Calculations on the reaction CH3CHO* → CH3CO* + H* on Ir(111) with rev-vdW-DF2 (remark: not checked against measurements) yield a ΔEr (each adsorbed species calculated separately) of -0.84 eV.

With scalar-relativistic Hartree-Fock, we obtain for an isolated neutral Zn–Pt atom pair (lowest electronic state found, relative to the separate atoms) (remark: not checked against measurements; lacks spin-orbit coupling, which matters here) an energy relative to the separated atoms at R = 1 Å of 178.0 eV, an energy relative to the separated atoms at R = 1.1 Å of 113.3 eV, an energy relative to the separated atoms at R = 1.2 Å of 73.16 eV, an energy relative to the separated atoms at R = 1.3 Å of 47.07 eV, an energy relative to the separated atoms at R = 1.4 Å of 30.29 eV and an energy relative to the separated atoms at R = 1.5 Å of 19.11 eV.

With ωB97M-V//ωB97X-D3(BJ), we obtain for gaseous Mo(MeCp)2 (name: bis(methylcyclopentadienyl)molybdenum) a first vertical ionization energy of 5.81 eV and an IP_ad of 5.71 eV.

Calculations on the band of the antisymmetric C-H stretch of CH2 bonded to C and N (2 modes per cell) at the reacting site after the step O-H* + Hf(NEtMe)4 → O-Hf(NEtMe)3* + HNEtMe on amorphous SiO2 with 4.1 OH per nm² (1.5 nm² cell) with r2SCAN+rVV10 (remark: one small patch, and a learned potential made the glass; the product may have lower forms) yield a mean bond distance of the stretching bonds of 1.103 Å and a k∥ (Cartesian, interatomic, along the bond) of 27.1 eV/Å².

With HSE06-D3//r2SCAN+rVV10, we obtain for acetic acid adsorbed on β-Si3N4(0001) with 6.0 OH and 6.0 NH per nm² (coverage 0.67 per nm², intact) (remark: not checked against measurements; the surface is metastable, as it has a lower form) a binding energy to the surface (negative if bound) of -0.79 eV.

With LAK on r2SCAN geometries, we obtain for a Zn atom (bonded to 4 O; 2.52 Å from the defect) at interstitial H (charge +1; as a hydroxyl; nearest metals Zn at 2.4 Å, Zn at 2.5 Å, Zn at 2.5 Å, Zn at 2.6 Å and Zn at 2.6 Å) in amorphous Ga-Zn mixed oxide with a molar Ga-to-Zn ratio of 1:5 (remark: such values missed their lab check; a learned potential made the glass; the sign means little, as η is near 1) a C_Q(⁶⁷Zn) of -25.4 MHz.

With a collision-limit estimate on CCSD(T)//PBE0-D3(BJ), we obtain for the gas-phase reaction B(tBu)Cl2 → BCl2 + tBu (remark: not checked against measurements) a log10 of the upper limit to the high-pressure-limit rate constant (s⁻¹) at 200 °C of -24.9, a log10 of the upper limit to the high-pressure-limit rate constant (s⁻¹) at 300 °C of -17.1 and a log10 of the upper limit to the high-pressure-limit rate constant (s⁻¹) at 400 °C of -11.7.

Calculations on polar orthorhombic (Pca21) Hf₀.₅Zr₀.₅O₂ with Ga on 6.25% of the cation sites and compensating vacancies on 1.56% of the O sites (stress-free, one quasi-random Hf15Zr15Ga2O63 cell) with DFT-LDA (remark: not checked against measurements) yield a Hill average of the bulk modulus, KH of 220 GPa and a Hill-averaged shear modulus of 97 GPa.

Calculations on an Ir-for-Zr substitution in tetragonal zirconium orthosilicate (I4₁/amd, No. 141) with hybrid DFT (HSE06) (remark: spin-orbit coupling matters here, and is left out; less sure for a partly filled d or f shell; the host's gap may be too narrow) yield a (−/2−) CTL above the VBM of 4.97 eV, a (−/2−) CTL below the CBM of 1.48 eV, a (2−/3−) CTL above the VBM of 5.24 eV and a (2−/3−) CTL below the CBM of 1.21 eV.

Calculations on a freestanding 1.88-nm-thick (110)-oriented thin film of cubic cobalt disilicide (Fm3̄m, No. 225) (10 atomic layers, 300 K, current along [1-10], by projection on atomic spheres) with DFT (r2SCAN) yield a proportion of the total ballistic conductance G_bal on the Co and Si atoms of plane 1 from the top of 13.0 %, a proportion of the total ballistic conductance G_bal on the Co and Si atoms of plane 2 from the top of 8.7 %, a proportion of the total ballistic conductance G_bal on the Co and Si atoms of plane 3 from the top of 8.9 %, a proportion of the total ballistic conductance G_bal on the Co and Si atoms of plane 4 from the top of 9.7 % and a proportion of the total ballistic conductance G_bal on the Co and Si atoms of plane 5 from the top of 9.7 %.

Calculations on an O atom (bonded to 2 In and 1 Ga; 2.98 Å from the defect) at an O vacancy (charge 0; the missing O was bonded to 2 In and 1 Ga; nearest metals Ga at 1.6 Å, In at 2.0 Å, In at 2.2 Å, Ga at 3.0 Å and In at 3.5 Å) in amorphous In-Ga mixed oxide with a molar In-to-Ga ratio of 3:1 with LAK on r2SCAN geometries (remark: such values missed their lab check; a learned potential made the glass) yield a ¹⁷O quadrupolar coupling constant C_Q of 5.65 MHz.

Calculations on an O atom (bonded to 2 Ga and 1 Zn; 2.90 Å from the defect) at an O vacancy holding two H (charge +2; as one H on metal and a hydroxyl; the missing O was bonded to 2 Ga and 1 Zn; nearest metals Ga at 1.8 Å, Zn at 1.9 Å, Ga at 2.0 Å, Ga at 3.2 Å and Ga at 3.4 Å) in amorphous In-Ga-Zn oxide (In:Ga:Zn = 1:1:4) with DFT (r2SCAN) (remark: not checked against measurements; a learned potential made the glass; without the cell's charged background, about 0.2 eV higher per unit of positive charge; with the core hole its sign may differ) yield an O 1s XPS binding energy shift (initial-state approximation) referenced to the mean of all O sites in the defect-free film of 0.29 eV and a defect-induced initial-state shift in the O 1s binding energy of the same atom of 0.34 eV.

With scalar-relativistic r2SCAN, we obtain for an isolated neutral Ti–Cd atom pair (lowest electronic state found, positive if the Cd end is positive) (remark: the basis may hold a barely bound electron too tightly) a dipole at 0.25 Å internuclear separation of 0.84 D.

Calculations on the etch step (*Ge)(*Si)SiF2 + HF(g) → (*Ge)SiF3 + *SiH (HF breaking the Si-Si back bond; once the site has reacted with 1 HF) on Si0.5Ge0.5(100)-(2×1), with one H on each dimer atom (at the Si that starts bonded to F at 1.60, F at 1.61, Si at 2.35 and Ge at 2.39 Å, whose 2.35 Å bond breaks, 1.22 nm² cell) with rev-vdW-DF2//r2SCAN+rVV10 (remark: not checked against measurements; one random arrangement of the alloy) yield an adsorption energy ΔE_ads of the unreacted species (more negative = more strongly bound) of -0.26 eV and a reaction energy ΔEr (product relative to isolated reactants) of -1.12 eV.

Calculations on a C atom (in C6H15NSi; bonded to H, N and 2 C; one of 2 alike) of reacted SiH3(NiPr2) (split into C6H15NSi (on Co) and 2 × H (on Co)) on clean (0001) surface of cobalt (coverage 1.19 per nm²) with r2SCAN on r2SCAN+rVV10 geometries (remark: other products may be lower) yield a ground-state partial charge on C from Bader analysis of 0.39 e and an initial-state C 1s CLS range over like atoms (max − min) of 0.07 eV.

With harmonic transition-state theory on RPBE//rev-vdW-DF2, we obtain for the cleavage of adsorbed CHNH₂ into adsorbed CNH₂ and one H adatom on the Si-terminated (021) face of TiSi₂ in the C49 structure (lattice constants ordered a < c < b) a log10 of the forward rate constant in s⁻¹ at 200 °C of 4.4, a log10 of the forward rate constant in s⁻¹ at 300 °C of 6.0, a log10 of the forward rate constant in s⁻¹ at 400 °C of 7.0 and a log10(k_rev/s⁻¹) at 300 °C, per site at unit coverages of 6.1.

With DFT (r2SCAN), we obtain for C at the coincidence interface between Rh(111) and bcc Ta(110) (one solute atom per 0.75 nm², matched at 6:5 surface cells, rotated by 19.5°, Ta strained by -0.4% and -2.4%) (remark: this method missed its lab check; an idealized interface, with no sites tried inside the Ta; the host has moments that may be an artifact; the conductor would break within itself first) a free-surface minus interface segregation energy per solute atom (Rice-Wang, negative = embrittling), with the solute on the Ta fracture surface of -1.24 eV and a change in work of separation per unit area (solute on the Ta fracture surface) of -0.26 J/m².

With HSE06 on r2SCAN geometries, we obtain for an O atom (bonded to 1 In, 1 Ga and 2 Zn; 3.15 Å from the defect) at an O vacancy holding two H (charge +2; as one H on metal and a hydroxyl; the missing O was bonded to 1 Ga and 3 Zn; nearest metals Zn at 1.8 Å, Zn at 1.9 Å, Zn at 2.7 Å, Ga at 3.1 Å and In at 3.4 Å) in amorphous InGaZnO₄ (a-InGaZnO₄) (remark: such values missed their lab check; a learned potential made the glass; the sign means little, as η is near 1) a ¹⁷O quadrupolar coupling constant C_Q of 2.10 MHz.

With r2SCAN+rVV10, we obtain for one Sn atom on a free-standing 1H-MoS₂ sheet missing one complete MoS_6 trigonal prism (where it lands) a Bader partial charge of tin of -0.23 e, an atomic moment of tin by Hirshfeld analysis of 0.02 Bohr magnetons, a total spin magnetic moment of 2 Bohr magnetons and a shortest tin–molybdenum distance of 3.00 Å.

With r2SCAN+rVV10//rev-vdW-DF2, we obtain for CH₃CH₂CH₂* dissociation to CH₃CHCH₂* and H* on the Mo/N termination of β-Mo₂N(001) (remark: not checked against measurements) a ΔEr (each adsorbed species calculated separately) of -0.39 eV.

With r2SCAN+rVV10, we obtain for the reaction MoOF4 → MoF4* + O* at a full inhibitor layer of acetic acid (bound by AcOH → C2H3O2* + ½ H2; 7.4 per nm²) on bare tungsten(110) (1.48 nm² cell) (remark: not checked against measurements; from a constrained structure, not a true saddle; the adsorbed precursor is ionized, so this holds only at about one per cell; the inhibitors move aside, over an unknown barrier) a barrier height measured from the adsorbed state of 2.05 eV.

With rev-vdW-DF2//r2SCAN+rVV10, we obtain for the reaction BuCN → C5H8N* + H* (by C-H scission, with the H going to the surface's N; BuCN = pentanenitrile) on clean TiN(100) surface (1.16 nm² cell) (remark: r2SCAN+rVV10 missed its lab check on barriers) a barrier height measured from the adsorbed state of 1.19 eV and a ΔETS (vs. separated reactants) of 0.27 eV.

Calculations on the aqueous cleavage of the Si-H bond of Si(OSiH3)(SiH3)(OH)-H (a cluster model of silicon with oxygen) by F⁻ (3 further explicit waters, etchant at 1 mol/L, associative path) with r2SCAN-D4/SMD//B3LYP-D4 (remark: this method missed its lab check; the change with temperature is unreliable) yield a log10 of the Eyring rate constant per bond (s⁻¹) at 80 °C and 1 M etchant of 4.1.

Calculations on polar orthorhombic (Pca21) Hf₀.₅Zr₀.₅O₂ with Ba on 3.12% of the cation sites and compensating vacancies on 1.56% of the O sites ((001) film at 0% biaxial strain, one quasi-random Zr16Hf15BaO63 cell, single domain, axis 1 the long one and 3 along the polarization as counted from fluorite) with DFT (r2SCAN) (remark: not checked against measurements) yield an elastic constant C44 of 88 GPa, an elastic constant C55 of 81 GPa and an elastic constant C66 of 115 GPa.